DFT results

| Crystal | Space group | Method | Result |
|---|---|---|---|
| MgZr₅Ir₆ | Immm, #71 | DFT (r2SCAN) | interband ε2 (0.5 eV) 47; interband ε2 (0.75 eV) 40; interband ε2 (1 eV) 32; interband ε2 (1.25 eV) 27; interband ε2 (1.5 eV) 27; interband ε2 (2 eV) 21 |
| TiPt₈Cu₂ | C2/m, #12 | DFT (r2SCAN) | interband ε2 (3 eV) 17; interband ε2 (5 eV) 5.5 |
| Zr2Pd9Te | P4/mmm | DFT (r2SCAN) | interband ε2 (0.5 eV) 30; interband ε2 (0.75 eV) 23; interband ε2 (1 eV) 22; interband ε2 (1.25 eV) 23; interband ε2 (1.5 eV) 21; interband ε2 (2 eV) 31 |
| BaMg2Ge2 | P4/nmm | DFT (r2SCAN) | interband ε2 (3 eV) 20; interband ε2 (5 eV) 5.8 |
| Ti₂CuGa₃ | Cm, #8 | DFT (r2SCAN) | interband ε2 (0.5 eV) 51; interband ε2 (0.75 eV) 42; interband ε2 (1 eV) 34; interband ε2 (1.25 eV) 26; interband ε2 (1.5 eV) 22; interband ε2 (2 eV) 15 |
| Nd₃MnBi₅ | P6₃/mcm, #193 | r2SCAN+rVV10 | interband ε2 (0.5 eV) 64; interband ε2 (0.75 eV) 41; interband ε2 (1 eV) 21; interband ε2 (1.25 eV) 21; interband ε2 (1.5 eV) 23; interband ε2 (2 eV) 22 |
| TiFeRh₂ | P4/mmm, #123 | DFT (r2SCAN) | interband ε2 (0.5 eV) 28; interband ε2 (0.75 eV) 40; interband ε2 (1 eV) 41; interband ε2 (1.25 eV) 34; interband ε2 (1.5 eV) 34; interband ε2 (2 eV) 34 |
| Ba2Ru2Ga5 | P4/mmm | DFT (r2SCAN) | interband ε2 (3 eV) 11; interband ε2 (5 eV) 8.5 |
| Sc₂Pd₉Ag | P4/mmm, #123 | DFT (r2SCAN) | interband ε2 (3 eV) 13; interband ε2 (5 eV) 6.5 |
| AcMg₂Pt | Cmcm, #63 | DFT (r2SCAN) | interband ε2 (3 eV) 9.2; interband ε2 (5 eV) 4.0 |
| V₁₂RuSi₃ | Pmmm, #47 | DFT (r2SCAN) | interband ε2 (0.5 eV) 128; interband ε2 (0.75 eV) 78; interband ε2 (1 eV) 60; interband ε2 (1.25 eV) 55; interband ε2 (1.5 eV) 47; interband ε2 (2 eV) 29 |
| ZrRhPtIn | I4̄m2, #119 | DFT (r2SCAN) | interband ε2 (0.5 eV) 47; interband ε2 (0.75 eV) 33; interband ε2 (1 eV) 27; interband ε2 (1.25 eV) 23; interband ε2 (1.5 eV) 22; interband ε2 (2 eV) 26 |
| Mg₆RhSn₂ | P6̄2m, #189 | DFT (r2SCAN) | interband ε2 (3 eV) 19; interband ε2 (5 eV) 3.7 |
| ScNi₇ | P6̄m2, #187 | DFT (r2SCAN) | interband ε2 (3 eV) 15; interband ε2 (5 eV) 11 |
| CuGaTe₂ | R3m, #160 | r2SCAN+rVV10 | interband ε2 (0.5 eV) 6.5; interband ε2 (0.75 eV) 4.0; interband ε2 (1 eV) 5.0; interband ε2 (1.25 eV) 6.9; interband ε2 (1.5 eV) 7.4; interband ε2 (2 eV) 4.4 |
| Ta₂CrMn | Fm3̄m, #225 | DFT (r2SCAN) | interband ε2 (0.5 eV) 42; interband ε2 (0.75 eV) 23; interband ε2 (1 eV) 18; interband ε2 (1.25 eV) 15; interband ε2 (1.5 eV) 20; interband ε2 (2 eV) 27 |
| ScZr₂N₃ | P3̄m1, #164 | DFT (r2SCAN) | interband ε2 (0.5 eV) 1.6; interband ε2 (0.75 eV) 54; interband ε2 (1 eV) 15; interband ε2 (1.25 eV) 6.4; interband ε2 (1.5 eV) 3.4; interband ε2 (2 eV) 1.3 |
| PdAg | C2/m, #12 | DFT (r2SCAN) | interband ε2 (3 eV) 10; interband ε2 (5 eV) 4.7 |
| Zr4GaAl | P4/mcc | DFT (r2SCAN) | interband ε2 (0.5 eV) 66; interband ε2 (0.75 eV) 38; interband ε2 (1 eV) 30; interband ε2 (1.25 eV) 22; interband ε2 (1.5 eV) 17; interband ε2 (2 eV) 17 |
| HfIr₂Cu | P4/mmm, #123 | DFT (r2SCAN) | interband ε2 (0.5 eV) 53; interband ε2 (0.75 eV) 30; interband ε2 (1 eV) 17; interband ε2 (1.25 eV) 20; interband ε2 (1.5 eV) 27; interband ε2 (2 eV) 31 |
| Y₂Rh₃Ir₂B₄ | Fmmm, #69 | DFT (r2SCAN) | interband ε2 (0.5 eV) 26; interband ε2 (0.75 eV) 31; interband ε2 (1 eV) 27; interband ε2 (1.25 eV) 24; interband ε2 (1.5 eV) 23; interband ε2 (2 eV) 20 |
| ScAuGaAl | Pmmm, #47 | DFT (r2SCAN) | interband ε2 (3 eV) 13; interband ε2 (5 eV) 9.6 |
| La3RuIn | P63/mmc | DFT (r2SCAN) | interband ε2 (3 eV) 15; interband ε2 (5 eV) 7.6 |
| Mg₃Cu₈Zn | R3m, #160 | DFT (r2SCAN) | interband ε2 (3 eV) 6.9; interband ε2 (5 eV) 4.7 |